With LDA, we obtain for Cu$_4$Sn$_2$S$_2$TeSe$_3$ (P1) (remark: doubtful: it includes the strain energy of another functional's geometry) an enthalpy of mixing ΔH$_{mix}$ from the Cmc21 end members Cu$_2$SnSSe$_2$ and Cu$_2$SnSTe$_2$ of 5.070 meV atom⁻¹.
Calculations on Ga$_3$AlSbAs$_3$ (Pmm2) with MACE-MPA-0 (machine-learned potential) yield a bulk modulus K of 59 GPa.